{"compound": "gas-phase dissociative electron attachment e⁻ + In(OiPr) → In + OiPr⁻", "method": "CCSD(T)//ωB97X-D3(BJ)", "remark": "not checked against measurements", "0 K thermochemical limit for the reaction [eV]": 1.75}
{"compound": "gas-phase dissociative ionization e⁻ + RhMeCl → RhCl + CH3⁺ + 2 e⁻", "method": "PBE0-D3(BJ)//ωB97X-D3(BJ)", "remark": "not checked against measurements", "0 K thermochemical limit for the reaction [eV]": 12.12}
{"compound": "dissociative electron attachment to gas-phase ScH2(NH2) producing ScH2⁻ and NH2", "method": "B2GP-PLYP-D3(BJ)//ωB97X-D3(BJ)", "remark": "not checked against measurements", "0 K thermochemical limit for the reaction [eV]": 3.78}
{"compound": "dissociation of an isolated Te(CF3)Cl molecule into Te(CF3) and Cl⁻ upon capture of a free electron", "method": "r²SCAN-D4//ωB97X-D3(BJ)", "remark": "not checked against measurements", "0 K thermochemical limit for the reaction [eV]": -0.99}
{"compound": "the gas-phase dissociative ionization e⁻ + THF → C4H7O⁺ (SMILES [CH]1CCCO1) + H + 2 e⁻", "system": "parent molecule: tetrahydrofuran", "method": "B2GP-PLYP-D3(BJ)//ωB97X-D3(BJ)", "remark": "this method's mean absolute error is over its lab check's limit", "0 K thermochemical limit for the reaction [eV]": 10.00}
{"compound": "gas-phase electron-impact dissociative ionization Ru(PF3)3 + e⁻ → PF3⁺ + Ru(PF3)2 + 2e⁻", "method": "B2GP-PLYP-D3(BJ)//ωB97X-D3(BJ)", "remark": "not checked against measurements; a ground state's spin is unsure", "0 K thermochemical limit for the reaction [eV]": 13.30}
{"compound": "gas-phase EI fragmentation MoH3 + e⁻ → [MoH2]⁺ (rearrangement ion) + H + 2e⁻", "method": "CCSD(T)//ωB97X-D3(BJ)", "remark": "not checked against measurements", "0 K thermochemical limit for the reaction [eV]": 9.43}
{"compound": "dissociation of an isolated VOBr molecule into VBr and O⁻ upon capture of a free electron", "method": "B2GP-PLYP-D3(BJ)//ωB97X-D3(BJ)", "remark": "not checked against measurements", "0 K thermochemical limit for the reaction [eV]": 5.32}
{"compound": "gas-phase dissociative ionization e⁻ + FeCpH → FeCp⁺ + H + 2 e⁻", "method": "B2GP-PLYP-D3(BJ)//ωB97X-D3(BJ)", "remark": "not checked against measurements", "0 K thermochemical limit for the reaction [eV]": 9.72}
{"compound": "gas-phase ion-pair formation e⁻ + Zn(OEt)2 → Zn(OEt)⁻ + OEt⁺ (rearranged) + e⁻", "method": "r²SCAN-D4//ωB97X-D3(BJ)", "remark": "not checked against measurements", "0 K thermochemical limit for the reaction [eV]": 8.18}
{"compound": "electron-induced dipolar dissociation of gaseous CH2ClI into H⁻ and CHClI⁺", "method": "r²SCAN-D4//ωB97X-D3(BJ)", "remark": "not checked against measurements", "0 K thermochemical limit for the reaction [eV]": 11.20}
{"compound": "gas-phase electron-impact dissociative ionization Co(CO)2(NO) + e⁻ → CO⁺ + Co(CO)(NO) + 2e⁻", "method": "r²SCAN-D4//ωB97X-D3(BJ)", "remark": "not checked against measurements", "0 K thermochemical limit for the reaction [eV]": 15.72}
{"compound": "gas-phase dissociative electron attachment e⁻ + Zn(NHtBu)2 → Zn(NHtBu) + NHtBu⁻", "method": "B2GP-PLYP-D3(BJ)//ωB97X-D3(BJ)", "remark": "not checked against measurements", "0 K thermochemical limit for the reaction [eV]": 2.70}
{"compound": "dissociation of an isolated CHBrI2 molecule into CBrI2 and H⁻ upon capture of a free electron", "method": "CCSD(T)//ωB97X-D3(BJ)", "remark": "not checked against measurements", "0 K thermochemical limit for the reaction [eV]": 3.17}
{"compound": "Br-loss channel forming SiFCl⁻ in DEA to gaseous SiFClBr", "method": "PBE0-D3(BJ)//ωB97X-D3(BJ)", "remark": "not checked against measurements", "0 K thermochemical limit for the reaction [eV]": 1.34}
{"compound": "dissociation of an isolated C2F3Br molecule into CF2CBr and F⁻ upon capture of a free electron", "system": "parent molecule: bromotrifluoroethylene", "method": "B2GP-PLYP-D3(BJ)//ωB97X-D3(BJ)", "remark": "not checked against measurements", "0 K thermochemical limit for the reaction [eV]": 1.58}